DFT results

tetragonal Ti2NbZn (P4/mmm, #123), Ta_Nb center, 1/8 substitution by hybrid DFT (HSE06) -> energy of substitution 0.1 eV
tetragonal ordered Mg0.625Cd0.375S (P-4, #81), Au_Cd center (site 1 of 2), 1/6 substitution by DFT-LDA (remark: doubtful: it includes the strain energy of another functional's geometry) -> energy of substitution 2.5 eV
triclinic Ca5Ge3O11 (P-1, #2), Sn_Ge center (site 2 of 3), 1/6 substitution by AM05 (remark: doubtful: it includes the strain energy of another functional's geometry) -> energy of substitution 1.1 eV
ScGa3Al3N7 (Cm), Cd substituting for Al (site 2 of 3), 1 in 9 by hybrid DFT (HSE06) -> energy of substitution 6.0 eV
monoclinic SrLa5Au6 (C2/m, #12), Pt_Au center (next to 6 Au, 6 La and 2 Sr), 1/18 substitution by r²SCAN+rVV10 -> energy of substitution -0.5 eV
ZrIr2In (I4/mmm), Sn substituting for In, 1 in 8 by AM05 (remark: doubtful: it includes the strain energy of another functional's geometry) -> energy of substitution -0.2 eV
AgInTe2 (I-42d), Lu substituting for Ag, 1 in 8 by r²SCAN+SOC -> energy of substitution -0.5 eV
tetragonal ordered BeSe0.25Te0.75 (P-4m2, #115), As_Se center, 1/8 substitution by hybrid DFT (HSE06) (remark: doubtful: it includes the strain energy of another functional's geometry) -> energy of substitution 2.3 eV
orthorhombic UCrC2 (Pnma, #62), B_C center (6-fold site), 1/16 substitution by DFT (r2SCAN) -> energy of substitution 0.9 eV
orthorhombic GeSi2 (Fmmm, #69), Ga_Ge center (next to 2 Ge and 2 Si), 1/12 substitution by DFT (r2SCAN) -> energy of substitution 0.3 eV
delta-molybdenum mononitride (P63mc, #186), Ag_Mo center (site 1 of 2), 1/16 substitution by OFR2 -> energy of substitution 4.1 eV
rhombohedral Fr3Cu3As2 (R-3m, #166), Te_As center, 1/8 substitution by vdW-DF-cx (remark: doubtful: it includes the strain energy of another functional's geometry) -> energy of substitution 0.1 eV
tetragonal BaRh2GaAs (I4mm, #107), Hg_Ga center, 1/5 substitution by optB88-vdW (remark: doubtful: it includes the strain energy of another functional's geometry) -> energy of substitution 1.2 eV
hexagonal Zr5Ge3 (P63/mcm, #193), Hf_Zr center (15-fold site), 1/20 substitution by DFT (PBEsol) -> energy of substitution 0.2 eV
monoclinic AsS2 (P21, #4), Co_S center (site 3 of 8), 1/16 substitution by DFT (r2SCAN) (remark: doubtful: it includes the strain energy of another functional's geometry) -> energy of substitution 1.3 eV
hexagonal yttrium disilicide, Mg_Si center, 1/16 substitution by PET-OMat-S (machine-learned potential) -> energy of substitution 0.2 eV
Sn2GeSi2 (P-1), In substituting for Ge, 1 in 6 by DFT (r2SCAN) -> energy of substitution 0.3 eV
rhombohedral Ba2MgAu6Al (R-3m, #166), Eu_Ba center, 1/6 substitution by MACE-MPA-0 (machine-learned potential) -> energy of substitution 0.4 eV
zinc-blende gallium(III) nitride, W_Ga center, 1/16 substitution by r²SCAN+rVV10 -> energy of substitution 4.5 eV
orthorhombic Hg5O4Cl2 (Ibam, #72), N_O center, 1/16 substitution by DFT-LDA (remark: doubtful: it includes the strain energy of another functional's geometry) -> energy of substitution 3.4 eV
tetragonal HfTiV2Ge2 (I4mm, #107), Ta_V center, 1/10 substitution by SevenNet-0 (machine-learned potential) -> energy of substitution 0.2 eV
orthorhombic LaTaN2O (Fmm2, #42), As_N center (6-fold site), 1/16 substitution by hybrid DFT (HSE06) (remark: doubtful: it includes the strain energy of another functional's geometry) -> energy of substitution 3.7 eV
tetragonal NaGaGeO4 (I-4, #82), Cd_Ga center, 1/5 substitution by PET-OMat-S (machine-learned potential) -> energy of substitution 3.7 eV
orthorhombic MgSnO2 (Pmm2, #25), Ge_Sn center (site 1 of 2), 1/6 substitution by TPSS (remark: doubtful: it includes the strain energy of another functional's geometry) -> energy of substitution 0.8 eV